DFT results

An In atom (with a share of the trapped electrons; neighbours O at 2.16, 2.22, 2.23 and 2.34 Å; nearest metal Zn at 2.61 Å; 1.88 Å from the defect) at an O vacancy holding one H (charge -1; as H on metal; the missing O was bonded to 2 In and 1 Ga; nearest metals Zn at 1.5 Å, In at 1.9 Å, Zn at 2.1 Å, Zn at 2.6 Å and Ga at 3.0 Å) in amorphous InGaZnO4 (cooled at 270 K/ps) was studied in LAK on r2SCAN geometries (remark: such values missed their lab check, which had only other elements; a learned potential made the glass; metals trap two of the electrons, and in HSE06 such forms are almost never as stable as charge +1; includes a lasting rearrangement of the glass), where its quadrupole coupling C_Q of ¹¹⁵In equals -391 MHz and its field-gradient asymmetry η equals 0.47.